We ran r2SCAN on TiWN2 (P4/mmm) and found that its nearest-neighbour Ti–N distance is 2.14 Å and its nearest-neighbour W–N distance is 2.14 Å.

We ran r2SCAN on the lead zinc uranium oxide PbZnUO5 (C2/c, #15) and found that its nearest-neighbour Zn–O distance is 1.95 Å, its nearest-neighbour U–O distance is 1.99 Å and its nearest-neighbour Pb–O distance is 2.39 Å.

When the yttrium selenide YSe (P-6m2, #187) is calculated with r2SCAN, the nearest-neighbour Y–Se distance is 2.93 Å.

When the palladium aluminum germanide Pd8AlGe2 (Immm, #71) is calculated with r2SCAN, the nearest-neighbour Pd–Ge distance is 2.55 Å and the nearest-neighbour Pd–Al distance is 2.57 Å.

When Cu6OF11 (P1, #1) is calculated with r2SCAN, the nearest-neighbour Cu–O distance is 1.84 Å and the nearest-neighbour Cu–F distance is 1.87 Å.

We ran r2SCAN+rVV10 on C7H18Br2N4OPdS (P-1, #2) and found that its nearest-neighbour N–H distance is 1.02 Å, its nearest-neighbour H–C distance is 1.08 Å, its nearest-neighbour N–C distance is 1.32 Å, its nearest-neighbour O–S distance is 1.51 Å, its nearest-neighbour Pd–C distance is 1.96 Å and its nearest-neighbour H–Br distance is 2.41 Å.

We ran r2SCAN on Sr2CuGeSi2 (Fmmm, #69) and found that its nearest-neighbour Cu–Si distance is 2.32 Å, its nearest-neighbour Cu–Ge distance is 2.42 Å and its nearest-neighbour Sr–Ge distance is 3.32 Å.

We ran r2SCAN on the La-In-Ga compound La3InGa2 (P4/mmm, #123) and found that its nearest-neighbour La–Ga distance is 3.28 Å and its nearest-neighbour La–In distance is 3.41 Å.

We ran r2SCAN on the manganese iron cobalt phosphide MnFe2CoP2 (Pmc21, #26) and found that its nearest-neighbour Co–P distance is 2.15 Å, its nearest-neighbour Fe–P distance is 2.18 Å and its nearest-neighbour Mn–P distance is 2.42 Å.

When Y2MnSbO7 (Imma, #74) is calculated with r2SCAN+U, the nearest-neighbour Mn–O distance is 1.94 Å, the nearest-neighbour Sb–O distance is 1.96 Å and the nearest-neighbour Y–O distance is 2.19 Å.

When the niobium manganese boride NbMnB3 (Cmcm, #63) is calculated with r2SCAN, the smallest boron–boron separation d_min is 1.78 Å, the nearest-neighbour Mn–B distance is 2.15 Å and the nearest-neighbour Nb–B distance is 2.39 Å.

When the Sr-Mg-Au-In compound Sr2MgAu3In4 (P-4m2, #115) is calculated with r2SCAN, the nearest-neighbour Au–In distance is 2.72 Å, the nearest-neighbour Mg–In distance is 2.86 Å and the nearest-neighbour Sr–Au distance is 3.44 Å.

We ran r2SCAN on elpasolite Rb2KGaF6 and found that its nearest-neighbour Ga–F distance is 1.90 Å, its nearest-neighbour K–F distance is 2.50 Å and its nearest-neighbour Rb–F distance is 3.12 Å.

We ran r2SCAN+U+rVV10 on C6H12CaMnO12 (C2/c, #15) and found that its nearest-neighbour H–O distance is 0.97 Å, its nearest-neighbour H–C distance is 1.09 Å, its nearest-neighbour C–O distance is 1.25 Å, its nearest-neighbour Mn–O distance is 2.14 Å and its nearest-neighbour Ca–O distance is 2.38 Å.

When the Rh-In-Bi compound RhIn6Bi2 (P-62m, #189) is calculated with r2SCAN+rVV10, the nearest-neighbour Rh–In distance is 2.80 Å and the nearest-neighbour In–Bi distance is 3.12 Å.

We ran r2SCAN on La4Ir3Pd (Pmm2) and found that its nearest-neighbour Ir–Pd distance is 2.88 Å and its nearest-neighbour La–Ir distance is 2.95 Å.

When the Mn-Ni compound MnNi5 (Cm, #8) is calculated with r2SCAN, the smallest nickel–nickel separation d_min is 2.46 Å and the nearest-neighbour Mn–Ni distance is 2.48 Å.

We ran r2SCAN+rVV10 on Th(SO4)2·9H2O (P21/m, #11) and found that its nearest-neighbour H–O distance is 0.97 Å, its nearest-neighbour S–O distance is 1.48 Å and its nearest-neighbour Th–O distance is 2.41 Å.

When the potassium indium selenide K3InSe3 (C2/m, #12) is calculated with r2SCAN+rVV10, the nearest-neighbour In–Se distance is 2.53 Å and the nearest-neighbour K–Se distance is 3.10 Å.

We ran r2SCAN+rVV10 on the potassium lithium indium iodide KLiInI3 (P21/m, #11) and found that its nearest-neighbour Li–I distance is 2.71 Å, its nearest-neighbour In–I distance is 3.18 Å and its nearest-neighbour K–I distance is 3.48 Å.

We ran r2SCAN+U on CsMo2O2(PO4)(P2O7) (P21) and found that its nearest-neighbour P–O distance is 1.50 Å, its nearest-neighbour Mo–O distance is 1.66 Å and its nearest-neighbour Cs–O distance is 2.93 Å.

When the Ni-Au-Zn compound Ni2Au8Zn (C2/m, #12) is calculated with r2SCAN, the nearest-neighbour Ni–Au distance is 2.64 Å and the nearest-neighbour Au–Zn distance is 2.70 Å.

We ran r2SCAN+rVV10 on the rubidium scandium protactinium sulfide Rb2ScPaS4 (P2/m, #10) and found that its nearest-neighbour Sc–S distance is 2.65 Å, its nearest-neighbour Pa–S distance is 2.75 Å and its nearest-neighbour Rb–S distance is 3.22 Å.

We ran r2SCAN+rVV10 on the barium yttrium bromide BaYBr5 (C2/c, #15) and found that its nearest-neighbour Y–Br distance is 2.73 Å and its nearest-neighbour Ba–Br distance is 3.24 Å.

When La4N2Se3 (C2/m, #12) is calculated with r2SCAN+rVV10, the nearest-neighbour La–N distance is 2.21 Å and the nearest-neighbour La–Se distance is 3.01 Å.

We ran r2SCAN on the lithium thulium arsenide Li3TmAs2 (P-3m1, #164) and found that its nearest-neighbour Li–As distance is 2.52 Å, its smallest lithium–lithium separation d_min is 2.62 Å and its nearest-neighbour Tm–As distance is 2.93 Å.

We ran r2SCAN on V2IrC (R-3m) and found that its nearest-neighbour V–C distance is 1.99 Å and its nearest-neighbour V–Ir distance is 2.69 Å.

We ran r2SCAN+U on Pb3V4O3F19 (Cc, #9) and found that its nearest-neighbour V–O distance is 1.55 Å, its nearest-neighbour V–F distance is 1.79 Å and its nearest-neighbour Pb–F distance is 2.38 Å.

We ran r2SCAN on the Ga-Al compound Ga3Al (I4/mmm, #139) and found that its nearest-neighbour Ga–Al distance is 2.81 Å and its smallest gallium–gallium separation d_min is 2.81 Å.

We ran r2SCAN on the lithium calcium gadolinium selenide LiCaGdSe3 (C2/m, #12) and found that its nearest-neighbour Li–Se distance is 2.54 Å, its nearest-neighbour Gd–Se distance is 2.84 Å and its nearest-neighbour Ca–Se distance is 3.01 Å.

We ran r2SCAN on the La-Pt-Ga-Sn compound La2Pt3GaSn4 (P-4m2, #115) and found that its nearest-neighbour Pt–Sn distance is 2.60 Å, its nearest-neighbour Ga–Sn distance is 2.72 Å and its nearest-neighbour La–Sn distance is 3.48 Å.

We ran r2SCAN+U+rVV10 on Fr4FeSbCl12 (P4/mmm) and found that its nearest-neighbour Sb–Cl distance is 2.40 Å, its nearest-neighbour Fe–Cl distance is 2.41 Å and its nearest-neighbour Fr–Cl distance is 3.52 Å.